We ran rVV10 on C7H6N2S8 [C2] and found that its lowest zone-centre optic mode frequency (negative when imaginary) is 34.18 cm-1.
We ran PBEsol+DMFT on LaCoC2 [P4/nmm] and found that its largest paramagnetic-state d-shell local moment at long times is 0.145 Bohr magnetons, its largest instantaneous d-shell magnetic moment is 1.445 Bohr magnetons and its m*/m_band is 1.308.
When C7H7NO3S [P-1] is calculated with B3PW91, the computed lowest direct band-gap energy E_dir is 3.393 eV.
We ran r²SCAN on cubic Laves phase ZrNi2 and found that its electronic DOS in a window of about ±0.2 eV centered on the Fermi energy is 0.942 states/eV per atom.
When Li2BaCrO4 [I-42m] is calculated with OFR2, the formation energy from the elements is -2.27 eV/atom.
When Lu3Ta2N5O2 [I4/mmm] is calculated with HSE, the computed lowest direct band-gap energy E_dir is 1.421 eV.
We ran r²SCAN on AuCu5 [P-62m] and found that its mean atomic volume is 12.6 Å³/atom.
When Cu3Au-type Ni3Sn is calculated with WC, the electronic DOS in a window of about ±0.2 eV centered on the Fermi energy is 0.709 states/eV per atom, the Fermi-surface average of vF is 1.393 10⁵ m/s, the G_VRH is 87.73 GPa, the E_VRH is 228.0 GPa, the elastic stiffness constant C11 is 271.1 GPa and the elastic stiffness constant C12 is 148.3 GPa.
We ran r2SCAN+rVV10 on PdAuBi2 [P-3m1] (under 2 GPa pressure) and found that its mean atomic volume is 23.4 Å³/atom.
When GdLa2O4Cl [P4/mmm] is calculated with GGA-PBEsol, the net magnetic moment μ is 0.88 μ_B/atom.
We ran r²SCAN on NaHgN3O6 [R3] (remark: doubtful) and found that its harmonic mean of the directional hole effective masses is 2.205 m_e.
We ran MS1 on RuRhP [F-43m] and found that its mean atomic volume is 13.9 Å³/atom.